Simulation summary

## Mn2Rh2Co2AlGa (P-4m2), 1 + 1 superlattice
SOGGA results
magnetic moment per atom: 1.01 μB/atom

## Pt4SnU (F-43m, no. 216)
DFT (LDA) results
magnetic moment per atom: 0.34 μB/atom

## DyAsO4 (I41/amd)
DFT-PBEsol results
magnetic moment per atom: 0.83 μB/atom

## CoMoTaTi (Imm2, no. 44)
DFT-PBEsol results
magnetic moment per atom: 0.09 μB/atom

## CoSi (Pmmn, no. 59)
DFT (LDA) results
magnetic moment per atom: 0.12 μB/atom

## MnSeTe, nanosheet
DFT (LDA) results
magnetic moment per atom: 0.93 μB/atom

## Co4Fe (R-3m, no. 166)
DFT-PBEsol results
magnetic moment per atom: 1.77 μB/atom
measured: Fe0.2Co0.8 (alloy): saturation moment per atom 1.95 μB

## CoCu2Ni2 (I4mm)
DFT-PBEsol results
magnetic moment per atom: 0.46 μB/atom